Simulation summary

With HISS, we obtain for SnTa4C2As [No. 187] a near-Fermi-level density of states (DOS, window half-width ≈ 0.2 eV) of 0.289 states/eV per atom.